{"formula": "O vacancy holding one H in amorphous In-Sn oxide (In:Sn = 1:1)", "case": "charge +1, with H bonded to Sn at 1.88 Å, In at 2.01 Å, and 2.73 Å from the nearest O", "xc": "DFT (r2SCAN)", "remark": "a learned potential made the glass; this method's wavenumbers just missed their lab check", "ω_max of H (harmonic) [1/cm]": 1271, "Bader charge of H [e]": -0.46}
{"formula": "O vacancy holding one H in amorphous Ga-Sn oxide (Ga:Sn = 1:1)", "case": "charge -1, with H bonded to Ga at 1.62 Å, Ga at 1.77 Å, and 2.13 Å from the nearest O", "xc": "DFT (r2SCAN)", "remark": "a learned potential made the glass; this method's wavenumbers just missed their lab check", "ω_max of H (harmonic) [1/cm]": 1755, "Bader charge of H [e]": -0.47}
{"formula": "O vacancy holding one H in amorphous In-Y oxide (In:Y = 5:1)", "case": "charge -1, with H bonded to In at 2.02 Å, Y at 2.20 Å, Y at 2.25 Å, In at 2.30 Å, and 2.60 Å from the nearest O", "xc": "DFT (r2SCAN)", "remark": "a learned potential made the glass; this method's wavenumbers just missed their lab check", "ω_max of H (harmonic) [1/cm]": 1265, "Bader charge of H [e]": -0.62}
{"formula": "interstitial H in amorphous In-Mg-Zn oxide (In:Mg:Zn = 3:1:2)", "case": "charge -1, with H bonded to Zn at 1.59 Å, Zn at 1.75 Å, and 2.46 Å from the nearest O", "xc": "DFT (r2SCAN)", "remark": "a learned potential made the glass; this method's wavenumbers just missed their lab check", "ω_max of H (harmonic) [1/cm]": 1765, "Bader charge of H [e]": -0.42}
{"formula": "a-Sn-Zn-O (Sn:Zn = 1:1) containing an H_i defect", "case": "charge -1, with H bonded to Sn at 1.69 Å, and 2.37 Å from the nearest O", "xc": "DFT (r2SCAN)", "remark": "a learned potential made the glass; this method's wavenumbers just missed their lab check", "ω_max of H (harmonic) [1/cm]": 1985, "Bader charge of H [e]": -0.24}
{"formula": "O vacancy holding one H in amorphous In-Sb oxide (In:Sb = 5:1)", "case": "charge -1, with H bonded to In at 1.74 Å, In at 2.07 Å, and 2.40 Å from the nearest O", "xc": "DFT (r2SCAN)", "remark": "a learned potential made the glass; this method's wavenumbers just missed their lab check", "ω_max of H (harmonic) [1/cm]": 1694, "Bader charge of H [e]": -0.38}
{"formula": "O vacancy holding one H in amorphous Sn-Zn oxide (Sn:Zn = 1:2)", "case": "charge -1, with H bonded to Zn at 1.69 Å, Sn at 2.05 Å, and 2.59 Å from the nearest O", "xc": "DFT (r2SCAN)", "remark": "a learned potential made the glass; this method's wavenumbers just missed their lab check", "ω_max of H (harmonic) [1/cm]": 1361, "Bader charge of H [e]": -0.46}
{"formula": "O-vacancy-bound H (one per vacancy) in a-In2O3 with 150 atoms per cell", "case": "charge +1, with H bonded to In at 1.83 Å, In at 2.01 Å, and 2.69 Å from the nearest O", "xc": "DFT (r2SCAN)", "remark": "a learned potential made the glass; this method's wavenumbers just missed their lab check", "ω_max of H (harmonic) [1/cm]": 1460, "Bader charge of H [e]": -0.43}